- CoPt₂Cu₃ in Pmmm, #47, +1% biaxial strain in the (001) plane: EAM (force field) energy relative to the unstrained cell 1.833 meV/atom, mean in-plane stress, positive in tension 2.388 GPa
- Ca₂OsBiO₆ in R-3, #148: DFT (r2SCAN) onset of strong absorption (10 per μm) 1.929 eV, reflectance at 589 nm 23.87 %, refractive index at 589 nm 2.764, refractive index at 193 nm 1.863, extinction coefficient at 193 nm 1.180
- Ni₃AgCu₂ in P3m1, #156: DFT (LDA) density of states within about 0.2 eV of the Fermi level 1.073 states/eV per atom, spin polarisation near the Fermi level -50.40 %, largest spin moment on one atom 0.497 μB
- V₅Rh₆Ni in Immm, #71, -2% uniaxial strain along [100]: hybrid DFT (HSE06) computed band gap 0.0 eV
- Mg₇Bi₂ in P-31m, #162: DFT (r2SCAN) (remark: doubtful) density of states within about 0.2 eV of the Fermi level 0.399 states/eV per atom
- Nb₂SiC in P6₃/mmc, #194, +2% biaxial strain in the (0001) plane, other dimensions held: PET-OMAD-S (machine-learned potential) energy relative to the unstrained cell 13.82 meV/atom, mean in-plane stress, positive in tension 7.787 GPa
- MnRh2TeO8 in P2/m: PBEsol+DMFT computed band gap 0.9 eV
- Ga5PAs4 in Imm2, +3% biaxial strain in the (001) plane, other dimensions held: HSE06@PBE computed smallest direct gap 0.858 eV [observed: GaP0.2As0.8 (alloy, F-43m): band gap = 1.67 eV (polycrystal, 1e+17 carriers per cm³, 300 K, direct, electroreflectance)]
- La2CrAlO6 in P4/mmm: r2SCAN+SOC (remark: not the ground state) net magnetic moment 0.3 μB per atom
- Co2Ag3Al2 in C2/m, -2.4% biaxial strain in the (001) plane: DFT (r2SCAN) volume 14 Å³ per atom
- wurtzite manganese monotelluride, +1% biaxial strain in the (10-10) plane: SevenNet-0 (machine-learned potential) (remark: not the ground state) energy relative to the unstrained cell 0.761 meV/atom, mean in-plane stress, positive in tension 0.378 GPa
- La₃RhIn₃Sn₂ in P-62m, #189: DFT-PBEsol volume 26 Å³ per atom
- Ta3Ir4Ag in P4/mmm: MACE-MPA-0 (machine-learned potential) formation energy -0.4 eV per atom
- C3H9ClSi in P21/m, +5.4% shear strain between [001] and [010]: DFT (LDA) computed band gap 5.5 eV
- AlTeS in P2₁/c, #14: revTPSS volume 23 Å³ per atom
- Ga₃Al₂P₄Sb in Imm2, #44: DFT-PBEsol formation energy -0.4 eV per atom